Simulation summary

Compound; Space group; Method; Debye temperature from elastic wave velocities [K]
MnMg2S3; No. 119; MACE-MPA-0 (machine-learned potential); 296.7